Calculated properties

Q: What does DFT (r2SCAN) give for Mg2Sc6N in No. 225?
A: The a-axis length is 9.136 Å.

Q: What does hybrid DFT (HSE06) give for a Sb_Si center in LaGa2Si2 in No. 164 (on 1 of 18 sublattice sites) (remark: doubtful: it includes the strain energy of another functional's geometry)?
A: The substitution energy is -0.23 eV.

Q: What does r2SCAN+rVV10 give for the (010) face of HfNiP in No. 62 (7.3 Å slab)?
A: The E_vac − E_F is 4.24 eV.

Task: estimate the HSE12s result for an Al_Hf^{0} center in HfAuAl in No. 157 (cell size N_atoms = 27).
Answer: DOS within ~0.4 eV of E_F 0.248 states/eV per atom

Q: What does hybrid DFT (HSE06) give for GeTe2 in I-42d?
A: The calculated largest gap near E_F is 0.317 eV and the calculated energy gap between occupied and unoccupied states is 0.317 eV.
In experiments on GeTe2 (phase not stated), the optical gap is 0.81 eV (film, annealed at 120 °C, partly crystallised, Tauc plot).

Q: What does DFT (r2SCAN) give for a C_N center in Zr4GaPN2 in No. 187 (on 1 of 8 sublattice sites)?
A: The DOS within ~0.4 eV of E_F is 0.270 states/eV per atom.

Q: What does hybrid DFT (HSE06) give for the (10-10) face of Mg3RhAl3Si2 in No. 189 (17.4 Å slab)?
A: The E_vac − E_F is 3.98 eV.

Task: estimate the HSEsol result for the (110) face of Y2ZrAs3 in No. 139 (8.4 Å slab).
Answer: calculated band gap 0.00 eV

Task: estimate the mTASK result for ZrSn2S2Se4 in No. 12.
Answer: electron effective mass 0.84 m₀

Q: What does DFT (PBEsol) give for the (001) face of Y6CoCu5 in No. 71 (21.6 Å slab)?
A: The E_vac − E_F is 3.24 eV.

Task: estimate the DD-r2SCANH result for a H_i^{0} center in NaAg2AlF6 in No. 148 (cell size N_atoms = 30) (remark: doubtful).
Answer: calculated largest gap near E_F 4.103 eV

Q: What does PBEsol+D3(BJ) give for the (110) face of SrCaSi in No. 216 (12.9 Å slab)?
A: The VBM depth below vacuum is 3.14 eV.

Q: What does DFT-LDA give for the (010) face of HfNb2MoC4 in No. 12 (7.9 Å slab)?
A: The E_vac − E_F is 4.10 eV.

Q: What does HSE12 give for a Ce_Y center in 2H-YCuO2 (on 1 of 8 sublattice sites)?
A: The calculated energy gap between occupied and unoccupied states is 2.928 eV, the total spin moment m_s of the cell is 1 μ_B and the max. atomic spin moment m_s is 0.971 μ_B.

Task: estimate the PET-OMat-S (machine-learned potential) result for Ni6Zn2N in No. 225.
Answer: cell volume per atom 10.8 Å³ per atom

Task: estimate the DFT (PBEsol) result for a neutral V vacancy in KVCl6 in F-43m (32-atom cell, from the pure elements).
Answer: formation energy E_f 5.89 eV